Simulation summary

[r2SCAN] InAgF4 (C2/c): Ag 4d orbital occupancy per atom = 10, occupied Ag 4d band center relative to the valence band maximum = -0.57 eV, In 5s orbital occupancy per atom = 0.4, occupied In 5s band center relative to the valence band maximum = -6.71 eV, In 5p orbital occupancy per atom = 0.5, occupied In 5p band center relative to the valence band maximum = -5.12 eV